Simulation summary

We ran HSE06 on r²SCAN geometries on a Ga atom (bonded to 4 O; 3.79 Å from the defect) at interstitial H (charge -1; as H on metal; nearest metals Zn at 1.7 Å, In at 1.9 Å, Ga at 3.1 Å, Ga at 3.4 Å and Zn at 3.4 Å) in InGaZnO4 (amorphous, low density, 5.53 g/cm³) (remark: such values missed their lab check; a learned potential made the glass; usually not the lowest form at this charge) and found that its quadrupole coupling C_Q of ⁷¹Ga is -24.3 MHz.
When a Ga atom (bonded to 4 O; 2.85 Å from the defect) at an O vacancy (charge 0; the missing O was bonded to 3 Ga; nearest metals Ga at 1.5 Å, Ga at 1.7 Å, Ga at 2.0 Å, Ga at 2.8 Å and Ga at 3.1 Å) in amorphous Ga2O3 is calculated with LAK on r²SCAN geometries (remark: such values missed their lab check; a learned potential made the glass), the quadrupole coupling C_Q of ⁷¹Ga is 24.2 MHz.
We ran r2SCAN on a Ga atom (bonded to 4 O at 1.83 to 1.89 Å) in amorphous InGaO_x (In/Ga = 1/1) (quenched structure 3, no defects) (remark: such values missed their lab check; a learned potential made the glass) and found that its quadrupole coupling C_Q of ⁷¹Ga is 18.7 MHz and its field-gradient asymmetry η is 0.40.
When a Ga atom (bonded to 4 O; 3.15 Å from the defect) at an O vacancy (charge 0; the missing O was bonded to 1 In, 1 Ga and 1 Zn; nearest metals Ga at 1.5 Å, In at 1.7 Å, Zn at 2.0 Å, Ga at 3.1 Å and Zn at 3.5 Å) in non-crystalline In–Ga–Zn oxide with [In]:[Ga]:[Zn] = 2:1:1 is calculated with HSE06 on r²SCAN geometries (remark: such values missed their lab check; a learned potential made the glass), the quadrupole coupling C_Q of ⁷¹Ga is -16.7 MHz.
When a Ga atom (bonded to 4 O; 3.75 Å from the defect) at interstitial H (charge -1; as H on metal; nearest metals Zn at 1.7 Å, In at 2.0 Å, Zn at 2.4 Å, Zn at 3.1 Å and Ga at 3.3 Å) in amorphous In-Ga-Zn oxide (In:Ga:Zn = 1:1:4) is calculated with LAK on r²SCAN geometries (remark: such values missed their lab check; a learned potential made the glass; usually not the lowest form at this charge), the quadrupole coupling C_Q of ⁷¹Ga is 21.6 MHz.
When a Ga atom (bonded to 5 O; to 4 O without the defect; 2.43 Å from the defect) at interstitial H (charge -1; as a hydroxyl; nearest metals Ga at 2.4 Å, Zn at 2.6 Å, In at 2.9 Å, Zn at 3.0 Å and Zn at 3.0 Å) in non-crystalline In–Ga–Zn oxide with [In]:[Ga]:[Zn] = 1:3:2 is calculated with LAK on r²SCAN geometries (remark: such values missed their lab check; a learned potential made the glass; metals trap two of the electrons, and in HSE06 such forms are almost never as stable as charge +1; includes a lasting rearrangement of the glass), the quadrupole coupling C_Q of ⁷¹Ga is 18.9 MHz.
When a Ga atom (bonded to 4 O; 3.79 Å from the defect) at an O vacancy (charge +2; the missing O was bonded to 3 Ga; nearest metals Ga at 2.0 Å, Ga at 2.1 Å, Ga at 2.2 Å, Ga at 2.9 Å and Ga at 3.5 Å) in non-crystalline In–Ga–Zn oxide with [In]:[Ga]:[Zn] = 1:4:1 is calculated with r2SCAN (remark: such values missed their lab check; a learned potential made the glass; includes a lasting rearrangement of the glass; the sign means little, as η is near 1), the quadrupole coupling C_Q of ⁷¹Ga is 14.2 MHz and the field-gradient asymmetry η is 1.
When a Ga atom (neighbours O at 1.81, 1.84, 1.93 and 2.15 Å; H at 1.72 Å; nearest metal Ga at 2.80 Å; 1.72 Å from the defect) at an O vacancy holding two H (charge +2; as one H on metal and a hydroxyl; the missing O was bonded to 4 Ga; nearest metals Ga at 1.8 Å, Ga at 2.0 Å, Ga at 2.2 Å, Ga at 2.2 Å and Ga at 3.3 Å) in amorphous In-Ga oxide (In:Ga = 1:2) is calculated with HSE06 on r²SCAN geometries (remark: such values missed their lab check; a learned potential made the glass), the quadrupole coupling C_Q of ⁷¹Ga is -27.0 MHz and the field-gradient asymmetry η is 0.55.